[TPSS] Pb3MgS2Se2 in R-3m: calculated smallest direct gap = 0.690 eV
[HSE12s] YBi3O4Se2 in #38: calculated smallest direct gap = 2.598 eV
[HSE03] Pb3ZnSTe2Se in #6, uniaxial strain ε = +2.4% along [001]: calculated smallest direct gap = 1.162 eV
[LDA] Zn4Sb2IBr in I-4, on the lattice of Zn4As2IBr: calculated smallest direct gap = 1.209 eV
[GW (G₀W₀@r2SCAN)] ZnCd3SeTe3 in #25: calculated smallest direct gap = 1.541 eV
[HSE06] Na2YBiTe3Se in #6: calculated smallest direct gap = 2.253 eV
[SCAN0] CsCd4P2As in #123: calculated smallest direct gap = 1.863 eV
[PBE0-1/3] Al4NPAs2 in #115, with the lattice vectors of Ga4NPAs2: calculated smallest direct gap = 2.521 eV
[N12] MgHfO3 in #161, with the lattice vectors of MgTiO3: calculated smallest direct gap = 5.660 eV
[sX-LDA] LiNbO2 in P63/mmc: calculated smallest direct gap = 2.139 eV
[HSE06] GaScIn2N4 in #8, biaxially strained by +2% in the (100) plane: calculated smallest direct gap = 2.313 eV, energy relative to the unstrained cell = 12.61 meV/atom, mean in-plane stress, positive in tension = 8.509 GPa
[RS-DDH] KSrAs in F-43m: calculated smallest direct gap = 2.314 eV
[QSGW] zinc-blende BeS in #216: calculated smallest direct gap = 7.858 eV
[GW (G₀W₀@HSE06)] RbSc2Cl7 in #65, biaxially strained by +1.5% in the (001) plane: calculated smallest direct gap = 5.511 eV
[rev-vdW-DF2] Ba4Tl3InSb4 in #8: calculated smallest direct gap = 0.955 eV
[HSE06] ZnN6 in #5, uniaxial strain ε = +3% along [100]: calculated smallest direct gap = 4.929 eV
[HISS] MgHgTe2 in #31, under 1 GPa pressure: calculated smallest direct gap = 1.757 eV
[r2SCAN-L] half-Heusler TiPtGe: calculated smallest direct gap = 1.795 eV
[r2SCAN+SOC] GeO2 in #61, with the lattice vectors of TiO2: calculated smallest direct gap = 1.665 eV [expt.: unstrained GeO2 (rutile, P42/mnm): band gap = 4.68 eV]
[PBE0] LiMgN3O6 in #160: calculated smallest direct gap = 4.989 eV
[HSE06] Sn7S3Se4 in R3m, on the lattice of Pb7S3Se4: calculated smallest direct gap = 0.467 eV
[HSE06] Al3BP3N in #25: calculated smallest direct gap = 1.205 eV
[HSE06] Be2C3 in Pnnm, +1.2% uniaxial strain along [010]: calculated smallest direct gap = 3.066 eV
[r2SCAN+SOC] SrSe in #225, with the lattice vectors of BaSe: calculated smallest direct gap = 2.889 eV [expt.: unstrained SrSe (NaCl type, Fm-3m): smallest direct gap = 4.47 eV (single crystal, 2 K, direct gap at X point)]